Simulation summary

crystal  symmetry  method  net spin moment [μB per atom]
tetragonal NaCu2P2 (sodium copper phosphide)  I4/mmm  r²SCAN+rVV10  0.0
hexagonal Cs2KAs (cesium potassium arsenide)  P6_3/mmc  r²SCAN+rVV10  0.0